Computed values

vacant O site in amorphous In–Ga–Zn oxide (In:Ga:Zn = 1:4:1), EF at CBM, ½O2 as reference state, 174-atom structure no. 1 by DFT (r2SCAN) (remark: a learned potential made the glass; not checked against measurements) => lowest defect formation energy over all sites, charge state +2 1.94 eV
H_i defect in amorphous In-Zn oxide, cation ratio In:Zn = 1:1, EF at CBM, ½H2 as reference state, 162-atom structure no. 1 by DD-PBE0 (remark: a learned potential made the glass; not checked against measurements; includes a lasting rearrangement of the glass) => formation energy of a hydroxyl with two nearby trapped electrons at the most stable site in charge state -1 -0.73 eV
interstitial H in amorphous Ga-Zn oxide (Ga:Zn = 1:1), 162-atom sample no. 1, Fermi level at the conduction band minimum, against ½H2 by DFT (r2SCAN) (remark: a learned potential made the glass; not checked against measurements; includes a lasting rearrangement of the glass) => formation energy of a hydroxyl with two nearby trapped electrons at the most stable site in charge state -1 0.14 eV
V_O defect in amorphous InGaZnO4 with a low density of 4.75 g/cm³, EF at CBM, ½O2 as reference state, 168-atom structure no. 7 by DFT (r2SCAN) (remark: a learned potential made the glass; not checked against measurements) => lowest defect formation energy over all sites, charge state +2 2.50 eV, lowest defect formation energy over all sites, charge state 0 2.48 eV
a-In-Ga-Zn-O (In:Ga:Zn = 1:3:2) containing an H_i defect, EF at CBM, ½H2 as reference state, 168-atom structure no. 5 by DFT (r2SCAN) (remark: a learned potential made the glass; not checked against measurements; includes a lasting rearrangement of the glass) => formation energy of a hydroxyl with two nearby trapped electrons at the most stable site in charge state -1 0.61 eV
a-In-Ga-Zn-O (In:Ga:Zn = 2:3:1) containing an H_i defect, EF at CBM, ½H2 as reference state, 174-atom structure no. 3 by DFT (r2SCAN) (remark: a learned potential made the glass; not checked against measurements; the trap may ionise in a larger cell) => formation energy of a hydroxyl with two nearby trapped electrons at the most stable site in charge state -1 0.17 eV
an O vacancy in amorphous In-Ga oxide (In:Ga = 3:1), 180-atom sample no. 4, Fermi level at the conduction band minimum, against ½O2 by HSE06 (relaxed in HSE06) (remark: a learned potential made the glass; not checked against measurements) => lowest defect formation energy over all sites, charge state +2 1.39 eV, lowest defect formation energy over all sites, charge state 0 2.10 eV
O-vacancy defect in an a-In-Ga-O film composition of In:Ga = 1:5 (atomic), EF at CBM, ½O2 as reference state, 180-atom structure no. 1 by hybrid DFT (HSE06) (remark: a learned potential made the glass; not checked against measurements) => lowest defect formation energy over all sites, charge state +2 2.88 eV, lowest defect formation energy over all sites, charge state 0 2.98 eV
O-vacancy defect in an a-Ga-Zn-O film composition of Ga:Zn = 5:1 (atomic), EF at CBM, ½O2 as reference state, 174-atom structure no. 1 by DD-PBE0 (remark: a learned potential made the glass; not checked against measurements; corrected for the glass's own relaxation) => lowest defect formation energy over all sites, charge state +2 4.36 eV
an O vacancy in amorphous In-Ga-Zn oxide (In:Ga:Zn = 3:1:1), 168-atom sample no. 8, Fermi level at the conduction band minimum, against ½O2 by DD-PBE0 (remark: a learned potential made the glass; not checked against measurements) => lowest defect formation energy over all sites, charge state +2 1.86 eV, lowest defect formation energy over all sites, charge state 0 2.57 eV
interstitial H in amorphous In-Ga-Zn oxide (In:Ga:Zn = 1:3:6), 154-atom sample no. 1, Fermi level at the conduction band minimum, against ½H2 by HSE06 (relaxed in HSE06) (remark: a learned potential made the glass; not checked against measurements) => lowest defect formation energy over all sites, charge state +1 -0.85 eV, ΔEf(q = -1) at the lowest-energy site, with q = -1 limited to the hydride -0.20 eV, formation energy of a hydroxyl with two nearby trapped electrons at the most stable site in charge state -1 -0.50 eV
H_i defect in amorphous In-Zn oxide, cation ratio In:Zn = 2:1, sample-averaged, EF = CBM, ½H2 reference by HSE06 (relaxed in HSE06) (remark: a learned potential made the glass; not checked against measurements) => lowest defect formation energy over all sites, charge state +1 -1.53 eV, ΔEf(q = -1) at the lowest-energy site, with q = -1 limited to the hydride 0.87 eV
an O vacancy in amorphous In-Ga oxide (In:Ga = 1:2), 180-atom sample no. 6, Fermi level at the conduction band minimum, against ½O2 by HSE06 (relaxed in HSE06) (remark: a learned potential made the glass; not checked against measurements) => lowest defect formation energy over all sites, charge state +2 2.62 eV, lowest defect formation energy over all sites, charge state 0 2.60 eV
a-In-Ga-Zn-O (In:Ga:Zn = 1:1:4) containing an H_i defect, sample-averaged, EF = CBM, ½H2 reference by DFT (r2SCAN) (remark: a learned potential made the glass; not checked against measurements) => lowest defect formation energy over all sites, charge state +1 -1.13 eV, ΔEf(q = -1) at the lowest-energy site, with q = -1 limited to the hydride 0.78 eV
vacant O site in amorphous In–Ga–Zn oxide (In:Ga:Zn = 5:1:3), EF at CBM, ½O2 as reference state, 168-atom structure no. 4 by HSE06 (relaxed in HSE06) (remark: a learned potential made the glass; not checked against measurements; corrected for the glass's own relaxation) => lowest defect formation energy over all sites, charge state +2 1.65 eV
interstitial H in amorphous In-Ga-Zn oxide (In:Ga:Zn = 2:1:2), 161-atom sample no. 1, Fermi level at the conduction band minimum, against ½H2 by DFT (r2SCAN) (remark: a learned potential made the glass; not checked against measurements; the trap may ionise in a larger cell; includes a lasting rearrangement of the glass) => formation energy of a hydroxyl with two nearby trapped electrons at the most stable site in charge state -1 0.48 eV
H_i defect in amorphous In-Ga oxide, cation ratio In:Ga = 2:1, EF at CBM, ½H2 as reference state, 180-atom structure no. 2 by DD-PBE0 (remark: a learned potential made the glass; not checked against measurements; includes a lasting rearrangement of the glass) => formation energy of a hydroxyl with two nearby trapped electrons at the most stable site in charge state -1 0.31 eV
a-In-Ga-Zn-O (In:Ga:Zn = 10:1:1) containing an H_i defect, EF at CBM, ½H2 as reference state, 177-atom structure no. 2 by HSE06 (relaxed in HSE06) (remark: a learned potential made the glass; not checked against measurements) => lowest defect formation energy over all sites, charge state +1 -1.74 eV, ΔEf(q = -1) at the lowest-energy site, with q = -1 limited to the hydride 0.73 eV
interstitial H in amorphous Ga-Zn oxide (Ga:Zn = 1:5), 150-atom sample no. 6, Fermi level at the conduction band minimum, against ½H2 by HISS (remark: a learned potential made the glass; not checked against measurements; corrected for the glass's own relaxation) => lowest defect formation energy over all sites, charge state +1 -0.74 eV
a-In-Ga-Zn-O (In:Ga:Zn = 4:2:3) containing an H_i defect, sample-averaged, EF = CBM, ½H2 reference by HISS (remark: a learned potential made the glass; not checked against measurements) => lowest defect formation energy over all sites, charge state +1 -1.02 eV, ΔEf(q = -1) at the lowest-energy site, with q = -1 limited to the hydride 0.18 eV
H_i defect in amorphous In-Zn oxide, cation ratio In:Zn = 1:2, EF at CBM, ½H2 as reference state, 156-atom structure no. 7 by DFT (r2SCAN) (remark: a learned potential made the glass; not checked against measurements) => ΔEf(q = -1) at the lowest-energy site, with q = -1 limited to the hydride 0.93 eV
interstitial H in amorphous Ga2O3, 180-atom sample no. 1, Fermi level at the conduction band minimum, against ½H2 by hybrid DFT (HSE06) (remark: a learned potential made the glass; not checked against measurements) => lowest defect formation energy over all sites, charge state +1 -0.21 eV, ΔEf(q = -1) at the lowest-energy site, with q = -1 limited to the hydride 0.30 eV, formation energy of a hydroxyl with two nearby trapped electrons at the most stable site in charge state -1 0.02 eV
O-vacancy defect in an a-In-Zn-O film composition of In:Zn = 5:1 (atomic), sample-averaged, EF = CBM, ½O2 reference by DFT (r2SCAN) (remark: a learned potential made the glass; not checked against measurements) => lowest defect formation energy over all sites, charge state +2 1.00 eV, lowest defect formation energy over all sites, charge state 0 2.54 eV
interstitial H in amorphous In-Ga-Zn oxide (In:Ga:Zn = 3:1:2), 168-atom sample no. 4, Fermi level at the conduction band minimum, against ½H2 by HSE06 (relaxed in HSE06) (remark: a learned potential made the glass; not checked against measurements; includes a lasting rearrangement of the glass) => formation energy of a hydroxyl with two nearby trapped electrons at the most stable site in charge state -1 0.06 eV